DFT results

- WC-type niobium nitride [P6̄m2, #187]: DFT-r2SCAN lowest optical phonon at the zone centre (negative if imaginary) 520.5 cm⁻¹
- Zn₂Pt₃Nb [P4/mmm, #123]: PET-MAD-S 1.6 (machine-learned potential) highest zone-centre vibration of the computed cell 233.8 cm⁻¹
- SnPbSr₂O₆ [P2₁/c, #14], at 4 gigapascals: vdW-DF-C09 calculated band gap 1.36 eV
- PbLu [Cmcm, #63], at the lattice parameters of ScPb: r2SCAN+SOC density of states within about 0.2 eV of the Fermi level 0.446 states/eV per atom, mean Fermi velocity 5.530 10⁵ m/s
- chalcopyrite cadmium silicon arsenide: DFT-PBEsol volume 23.7 Å³ per atom
- ordered Cd₀.₂Mg₀.₈O [I4̄m2, #119]: DFT-r2SCAN elastic constant C33 146.0 GPa, elastic constant C44 60.50 GPa, Poisson's ratio (Hill average) 0.353, longitudinal speed of sound in a polycrystal 6.772 km/s, transverse speed of sound in a polycrystal 3.228 km/s, elastic Debye temperature 463.7 K
- Be₂HgCd₂S₅ [R3m, #160]: DFT-r2SCAN hole mass (harmonic mean over directions) 0.619 m_e
- NbTl₂KSe₄ [I4̄2m, #121]: DFT-PBEsol (remark: without LO-TO splitting) highest zone-center phonon frequency 311 cm⁻¹